Q: What does PBE+D3(BJ) give for In3Ga5Te3Se5 [P3m1] (+1.6% biaxial strain in the (11-20) plane, other dimensions held)?
A: The mean nearest-neighbour distance is 2.599 angstrom, the shortest Se nearest-neighbour distance is 2.546 angstrom and the maximum distance from Se to its first-shell neighbors is 2.666 angstrom.

Task: estimate the DFT (PBE) result for a two-dimensional structure of MoSe2.
Answer: mean nearest-neighbour distance 2.541 angstrom, thickness between the outermost atoms 3.339 angstrom, length of lattice vector a 3.318 angstrom and average Se-site bond length (3 nearest neighbors) 2.541 angstrom

Task: estimate the DFT (PBE) result for Si2C3 [I-4m2] (sheared by +5.4% between the [110] and [001] axes).
Answer: mean nearest-neighbour distance 1.788 angstrom, shortest C nearest-neighbour distance 1.651 angstrom and maximum distance from C to its first-shell neighbors 1.889 angstrom

Q: What does r2SCAN meta-GGA give for SnSi3O8 [C2/m] (+1% biaxial strain in the (100) plane, other dimensions held)?
A: The mean nearest-neighbour distance is 1.816 angstrom, the shortest Si nearest-neighbour distance is 1.772 angstrom and the maximum distance from Si to its first-shell neighbors is 1.886 angstrom.

Task: estimate the r2SCAN meta-GGA result for ordered CdSe0.75Te0.25 [Cm] (sheared by +2.25% between the [010] and [100] axes).
Answer: mean nearest-neighbour distance 2.676 angstrom, shortest Cd nearest-neighbour distance 2.646 angstrom and maximum distance from Cd to its first-shell neighbors 2.826 angstrom

Task: estimate the DFT (PBE) result for YMn2O4 [C2/c] ((001) in-plane biaxial strain of +2%, no out-of-plane cell relaxation) (remark: not the ground state).
Answer: mean nearest-neighbour distance 2.044 angstrom, shortest Y nearest-neighbour distance 2.263 angstrom and maximum distance from Y to its first-shell neighbors 2.296 angstrom

Q: What does DFT (PBE) give for Pt3PdSi4 [Pm] (using the Pt3NiSi4 cell parameters)?
A: The mean nearest-neighbour distance is 2.421 angstrom and the average Pd-site bond length (10 nearest neighbors) is 2.644 angstrom.

Task: estimate the DFT (PBEsol) result for CdZnGeO4 [Pmc21] (using the CdZnSnO4 cell parameters).
Answer: mean nearest-neighbour distance 1.957 angstrom and average Ge-site bond length (6 nearest neighbors) 1.983 angstrom

Task: estimate the r2SCAN meta-GGA result for Cu3Au-type PaIr3 ((001) in-plane biaxial strain of +2.4%, no out-of-plane cell relaxation).
Answer: mean nearest-neighbour distance 2.908 angstrom, shortest Pa nearest-neighbour distance 2.908 angstrom and maximum distance from Pa to its first-shell neighbors 2.942 angstrom

Task: estimate the DFT (PBEsol) result for a sheet of SnGe5O3Se3.
Answer: mean nearest-neighbour distance 2.094 angstrom, thickness between the outermost atoms 2.846 angstrom, length of lattice vector a 5.759 angstrom, lattice parameter b 8.496 angstrom and average distance from the O site to its first coordination shell 2.021 angstrom

Q: What does r2SCAN meta-GGA give for Ga3N2As [P3m1] ((0001) in-plane biaxial strain of +1%, no out-of-plane cell relaxation)?
A: The mean nearest-neighbour distance is 2.037 angstrom, the shortest N nearest-neighbour distance is 1.950 angstrom and the maximum distance from N to its first-shell neighbors is 2.083 angstrom.

Q: What does DFT (PBEsol) give for ordered In0.75Sc0.25N [P3m1] (using the In3AlN4 cell parameters)?
A: The mean nearest-neighbour distance is 2.087 angstrom and the average Sc-site bond length (4 nearest neighbors) is 2.058 angstrom.

Task: estimate the r2SCAN meta-GGA result for Si2CGe [P-4m2] (uniaxially strained by +2% along [110], zero transverse strain).
Answer: mean nearest-neighbour distance 2.123 angstrom, shortest Ge nearest-neighbour distance 2.302 angstrom and maximum distance from Ge to its first-shell neighbors 2.315 angstrom

Task: estimate the PBE+D3(BJ) result for ordered W0.5Mo0.5S2 [P-6m2] ((0001) in-plane biaxial strain of +2%, no out-of-plane cell relaxation).
Answer: mean nearest-neighbour distance 2.418 angstrom, shortest Mo nearest-neighbour distance 2.415 angstrom and maximum distance from Mo to its first-shell neighbors 2.415 angstrom

Q: What does r2SCAN meta-GGA give for Zr2Mo2C3Si [P63mc] (uniaxially strained by -3% along [0001], zero transverse strain)?
A: The mean nearest-neighbour distance is 2.244 angstrom, the shortest Si nearest-neighbour distance is 2.532 angstrom and the maximum distance from Si to its first-shell neighbors is 2.749 angstrom.

Task: estimate the DFT (PBEsol) result for KBr [Fm-3m] (using the RbBr cell parameters).
Answer: mean nearest-neighbour distance 3.424 angstrom and average K-site bond length (6 nearest neighbors) 3.424 angstrom

Task: estimate the r2SCAN meta-GGA result for Zr2Ti2CN3 [R-3m] ((0001) in-plane biaxial strain of +1.5%, no out-of-plane cell relaxation).
Answer: mean nearest-neighbour distance 2.235 angstrom, shortest C nearest-neighbour distance 2.190 angstrom and maximum distance from C to its first-shell neighbors 2.190 angstrom

Task: estimate the r2SCAN meta-GGA result for Pb2Se2VO8Cl [P21] (sheared by +2.25% between the [010] and [100] axes).
Answer: mean nearest-neighbour distance 1.905 angstrom, shortest O nearest-neighbour distance 1.636 angstrom and maximum distance from O to its first-shell neighbors 1.978 angstrom

Q: What does DFT (PBEsol) give for LiAg [Pm-3m] (using the MgAg cell parameters)?
A: The mean nearest-neighbour distance is 2.843 angstrom and the average Li-site bond length (8 nearest neighbors) is 2.843 angstrom.

Q: What does DFT (PBEsol) give for a sheet of MoO3 (+1.5% biaxial strain in its plane)?
A: The mean nearest-neighbour distance is 1.763 angstrom, the thickness between the outermost atoms is 6.175 angstrom and the shortest Mo nearest-neighbour distance is 1.673 angstrom.

Task: estimate the DFT (PBE) result for a two-dimensional structure of TiSnS4 (biaxial strain ε_∥ = +3%).
Answer: mean nearest-neighbour distance 2.508 angstrom, thickness between the outermost atoms 2.811 angstrom, shortest Sn nearest-neighbour distance 2.574 angstrom and maximum distance from Sn to its first-shell neighbors 2.659 angstrom

Task: estimate the DFT (PBE) result for Mn2Fe5 [R-3m] (+4.5% uniaxial strain along [0001], other dimensions held) (remark: doubtful).
Answer: mean nearest-neighbour distance 2.447 angstrom, shortest Fe nearest-neighbour distance 2.447 angstrom and maximum distance from Fe to its first-shell neighbors 2.539 angstrom

Task: estimate the r2SCAN meta-GGA result for spinel CdY2Se4 [Fd-3m] (sheared by +1.5% between the [110] and [001] axes).
Answer: mean nearest-neighbour distance 2.725 angstrom, shortest Se nearest-neighbour distance 2.668 angstrom and maximum distance from Se to its first-shell neighbors 2.861 angstrom

Task: estimate the DFT (PBE) result for Rb2SnF6 [P-3] (+3.6% shear strain between [0001] and [1-100]).
Answer: mean nearest-neighbour distance 2.222 angstrom, shortest Rb nearest-neighbour distance 2.965 angstrom and maximum distance from Rb to its first-shell neighbors 3.274 angstrom

Task: estimate the DFT (PBEsol) result for a two-dimensional structure of CrCl3 (biaxial strain ε_∥ = +2%).
Answer: mean nearest-neighbour distance 2.336 angstrom, thickness between the outermost atoms 2.609 angstrom, shortest Cr nearest-neighbour distance 2.336 angstrom and maximum distance from Cr to its first-shell neighbors 2.336 angstrom

Task: estimate the rev-vdW-DF2 result for a two-dimensional structure of ordered SnS0.25Se0.25Te0.5.
Answer: mean nearest-neighbour distance 2.779 angstrom, thickness between the outermost atoms 8.842 angstrom, length of lattice vector a 4.307 angstrom, lattice parameter b 4.618 angstrom and average distance from the Sn site to its first coordination shell 2.847 angstrom

Q: What does DFT (PBEsol) give for a two-dimensional structure of SnSb2S2Te2 (biaxial strain ε_∥ = +0.5%)?
A: The mean nearest-neighbour distance is 2.861 angstrom, the thickness between the outermost atoms is 9.975 angstrom, the shortest Te nearest-neighbour distance is 2.910 angstrom and the maximum distance from Te to its first-shell neighbors is 2.956 angstrom.

Q: What does DFT (PBEsol) give for K2CuAsCl6 [Fm-3m] (using the K2CuSbCl6 cell parameters)?
A: The mean nearest-neighbour distance is 2.737 angstrom and the average As-site bond length (6 nearest neighbors) is 2.548 angstrom.

Q: What does r2SCAN meta-GGA give for AuCuSn2 [P3m1] ((0001) in-plane biaxial strain of -3.6%, no out-of-plane cell relaxation)?
A: The mean nearest-neighbour distance is 2.621 angstrom, the shortest Au nearest-neighbour distance is 2.631 angstrom and the maximum distance from Au to its first-shell neighbors is 2.887 angstrom.

Q: What does r2SCAN meta-GGA give for ordered Al0.25In0.75N [Cm] ((010) in-plane biaxial strain of -2.25%, no out-of-plane cell relaxation)?
A: The mean nearest-neighbour distance is 1.992 angstrom, the shortest N nearest-neighbour distance is 1.876 angstrom and the maximum distance from N to its first-shell neighbors is 2.188 angstrom.

Task: estimate the DFT (PBE) result for ordered Cd0.2Zn0.8Se [I-4m2] (sheared by +1.5% between the [110] and [001] axes).
Answer: mean nearest-neighbour distance 2.503 angstrom, shortest Cd nearest-neighbour distance 2.656 angstrom and maximum distance from Cd to its first-shell neighbors 2.663 angstrom

Q: What does DFT (PBEsol) give for AgGaS2 [I-42d] (using the AgGaSe2 cell parameters)?
A: The mean nearest-neighbour distance is 2.450 angstrom and the average S-site bond length (4 nearest neighbors) is 2.517 angstrom.